Computed values

With transition-state theory on r2SCAN+rVV10, we obtain for the reaction [C6H5N]H* + MoO2Cl2 → [C6H5N]MoO2Cl* + HCl at a full inhibitor layer of aniline (bound by aniline + OH* → C6H6N* + H2O; 3.4 per nm²) on amorphous SiO<sub>2</sub> with 4.1 OH per 100 Å² of surface (1.45 nm² cell, gas at 10 Pa) (remark: not checked against measurements; one patch of a glass that a learned potential made; the slab has a lower form; with estimated vibrations) a log₁₀ of the Arrhenius prefactor for the surface reaction starting from the adsorbed state, in s⁻¹, at 400 °C of 12.4 and a base-10 logarithm of the unimolecular rate constant from the adsorbed state in s⁻¹ at 400 °C of -0.2.
Calculations on gaseous Zr(SiH3)(OMe)3 (name: trimethoxo(silyl)zirconium) with ωB97M-V//ωB97X-D3(BJ) yield a Zr 4d AO contribution to the excess-electron MO (optimized anion) of 68 %, a Zr 5s AO contribution to the excess-electron MO (optimized anion) of 16 %, an O 2p AO contribution to the excess-electron MO (optimized anion) of 4 %, a proportion of the added electron's orbital lying outside the occupied shells of the free atoms at the optimized anion geometry of 5 % and an rms radius of the anion orbital holding the extra electron after geometry relaxation of 1.9 angstrom.
Calculations on perovskite CaTiO3 with 4 Sn for Ti in 8 formula units (one quasi-random cell, stress-free, space group P1, pseudocubic axes a ≤ b ≤ c, single domain at 0 K and fixed strain) with LDA (remark: the same calculation in r2SCAN+rVV10 missed its lab check; the cell is polar, so this may be a frozen ferroelectric's response; r2SCAN+rVV10 overestimates undoped CaTiO3's permittivity) yield an avg. static dielectric constant κ of 40.5, a static dielectric tensor component ε<sub>aa</sub> of 57.9, a static dielectric tensor component ε<sub>bb</sub> of 30.4 and a c-axis static dielectric constant of 33.3.
With rev-vdW-DF2//r2SCAN+rVV10, we obtain for the removal of one surface atom as GaCl3(g) on InGaZnO<sub>4</sub> (amorphous, initially bare) after HCl adsorption to a surface coverage of 12.0 per square nanometer (1.16 nm² cell) (remark: not checked against measurements; a rebuilt layer, which a real surface needn't reach; an upper bound; one patch of a glass that a learned potential made) an energy cost of removal at the easiest site found, with any ligands abstracted from the surface of 3.14 eV.
With r2SCAN, we obtain for near-interfacial V_O in an amorphous Al<sub>2</sub>O<sub>3</sub>/SiO<sub>2</sub> bilayer, both layers amorphous (5.2 Å into the amorphous Al2O3 from interface 1, at a site bonded to 4 Al) (remark: one site in one model; a metastable level in HSE06; the glass itself may hold the carrier; not converged with the cell's size; the same calculation in HSE06 missed its lab check) an E<sub>t</sub> − E<sub>v</sub> (-1/-2), a-Al<sub>2</sub>O<sub>3</sub> of 4.04 eV.
Calculations on the reactant complex of the gas-phase abstraction TiF4 + H → TiF3 + HF (doublet) with PW6B95-D3(BJ)//ωB97X-D3(BJ) (remark: not checked against measurements) yield an enthalpy relative to the separated reactants at 298 K of -0.7 kJ mol⁻¹.
With RPBE//rev-vdW-DF2, we obtain for SiBrI<sub>2</sub>* on Si-terminated TiSi(210) (cell axes b < c < a) (remark: the same calculation in rev-vdW-DF2 missed its lab check; some starts fell apart, so it may be short-lived) an E<sub>f</sub> (vs. HBr(g), SiH<sub>4</sub>(g), HI(g), H<sub>2</sub>(g)) of -2.85 eV.
Calculations on pseudomorphic Cu on Ag(111) with RPBE (remark: the same calculation in r2SCAN+rVV10 missed its lab check on wetting) yield a ΔE<sub>f</sub> (ML 1) per atom vs. unstrained bulk metal, negative for wetting of 0.51 eV, an energy change per atom on transferring metal from its unstrained bulk to monolayer 2 of 0.18 eV, an energy change per atom on transferring metal from its unstrained bulk to monolayer 3 of 0.20 eV, a change in surface energy on adding the first monolayer, relative to the bulk metal of 1.06 J/m2, a cohesive energy per atom of the first monolayer on the substrate, including film–substrate bonding, vs. free atoms (positive = bound) of 2.53 eV and an energy of the substrate-capped first monolayer relative to the uncapped overlayer, per film atom of -0.25 eV.
Calculations on the reactant complex of the gas-phase reaction MoH2Cp2 + SiH3NHSiH3 → MoH(N(SiH3)2)Cp2 + H2 (singlet; second reactant: a molecular model of an imide bridge; surface modeled: silicon nitride) with ωB97X-D3(BJ) yield an entropy change from the isolated reactants at 298 K and 1 bar of -162.1 J/(mol K) and a net charge of the first reactant fragment from Hirshfeld population analysis of 0.10 e.
Calculations on the gas-phase reaction ZrCp(NMe2)3 + H2O → Zr(NMe2)3(OH) + CpH with transition-state theory on PBE0-D3(BJ) (remark: not checked against measurements; the barrier from the reactants' complex may be much higher) yield a log10 k<sub>eff</sub> (s⁻¹) per molecule at 100 Pa co-reactant pressure and 200 °C of -5.7, a log10 k<sub>eff</sub> (s⁻¹) per molecule at 100 Pa co-reactant pressure and 300 °C of -4.2 and a log10 k<sub>eff</sub> (s⁻¹) per molecule at 100 Pa co-reactant pressure and 400 °C of -3.2.
Calculations on an adlayer of acac on Si-terminated MnP-type RhSi(011) (axes b < a < c) (1.58 nm² cell, acac: acetylacetonate) with RPBE//rev-vdW-DF2 (remark: not checked against measurements; the surface itself rearranges) yield a ΔE<sub>f</sub> per adsorbate at θ = 5.1 nm⁻² (ref. CH<sub>4</sub>(g), H<sub>2</sub>O(g), H<sub>2</sub>(g)) of 6.89 eV.
With PBEsol (partly with r2SCAN force constants) + T-matrix and Boltzmann transport, we obtain for beryllium on the indium site in cubic indium monoarsenide (F-43m) (charge -1, no free-carrier scattering, 1e20 defects/cm³) (remark: the same calculation in r2SCAN missed its lab check on dopants that give free carriers; the defect's scattering is probably a little low; the host's gap nearly or wholly closes in this functional) a drop in κ<sub>lat</sub> at room temperature of 30 % and a thermal resistivity increment ΔW (300 K) of 21 m K/kW.
Calculations on an In atom (bonded to 6 O; 3.43 Å from the defect) at interstitial H (charge -1; as H on metal; nearest metals Zn at 1.7 Å, In at 1.8 Å, Zn at 2.5 Å, In at 2.8 Å and Zn at 3.3 Å) in amorphous In-Zn oxide (In:Zn = 1:1) with LAK on r2SCAN geometries (remark: such values missed their lab check, which had only other elements; a learned potential made the glass; usually not the lowest form at this charge) yield an indium-115 quadrupolar coupling C_Q of -108 MHz.
With scalar-relativistic r2SCAN, we obtain for an isolated neutral He–Rb atom pair (lowest electronic state found, positive if the Rb end is positive) a dipole moment at a separation of 1.3 Å of 1.29 D, a dipole moment at a separation of 1.4 Å of 0.64 D, a dipole moment at a separation of 1.5 Å of 0.03 D, a dipole moment at a separation of 1.6 Å of -0.51 D, a dipole moment at a separation of 1.8 Å of -1.33 D and a dipole moment at a separation of 2 Å of -1.78 D.
Calculations on the reaction Si-H* + SiH2I2 → Si-SiH2I* + HI (ligand exchange on a hydrogen-ended surface) on Si(100)-(2×1), with one H on each dimer atom (1.18 nm² cell) with transition-state theory on HSE06-D3(BJ)//r2SCAN+rVV10 (remark: not checked against measurements) yield a log₁₀ of the rate of crossing the barrier from the gas, per free site, in s⁻¹, at p = 1 Torr and T = 100 °C of -10.6, a log₁₀ of the rate of crossing the barrier from the gas, per free site, in s⁻¹, at p = 1 Torr and T = 200 °C of -8.2, a log₁₀ of the rate of crossing the barrier from the gas, per free site, in s⁻¹, at p = 1 Torr and T = 300 °C of -6.5, a log₁₀ of the rate of crossing the barrier from the gas, per free site, in s⁻¹, at p = 1 Torr and T = 400 °C of -5.4, a log10 of the rate coefficient in s⁻¹ for crossing the barrier out of the adsorbed state at 100 °C of -5.9 and a log10 of the rate coefficient in s⁻¹ for crossing the barrier out of the adsorbed state at 200 °C of -1.9.
Calculations on perovskite-phase SrTiO<sub>3</sub> with La occupying 1 of the Sr sites and N occupying 1 of the O sites in 8 formula units (lowest arrangement found, stress-free, space group P1, pseudocubic axes a ≤ b ≤ c) with PBEsol (remark: the same calculation in r2SCAN+rVV10 missed its lab check; functionals disagree on whether it's polar; the cell is polar, so this may be a frozen ferroelectric's response; omits the quantum motion that keeps real SrTiO3 non-polar) yield a polar soft-mode frequency ω<sub>SM</sub> along a of 49 1/cm, a frequency of the b-polarised soft phonon of 102 1/cm, a frequency of the soft mode polarized along c of 49 1/cm, a soft-mode fraction of the ionic dielectric constant along a of 0.14, a soft-mode share of the b-axis lattice permittivity of 0.11 and a soft-mode fraction of the ionic dielectric constant along c of 0.20.